DFT results

Q: What does r2SCAN meta-GGA give for Ta2Pt (I4/mcm, No. 140)?
A: The density is 17.51 g/cm³, the mean distance to the nearest neighbour is 2.690 Å, the lattice constant a is 6.396 Å, the lattice constant c is 5.164 Å and the mean distance from the Pt site to its 10 nearest neighbours is 2.712 Å.

As measured, WB2 (P6/mmm) has a = 3.02, c = 3.05 Å (AlB2 type). As measured, WB2 (hexagonal) has a density of 12.75 g/cm³.
Task: estimate the DFT (PBEsol) result for AlB2-type tungsten diboride.
Answer: density 13.10 g/cm³, mean distance to the nearest neighbour 1.960 Å, lattice constant a 3.013 Å, lattice constant c 3.313 Å and mean distance from the W site to its 12 nearest neighbours 2.402 Å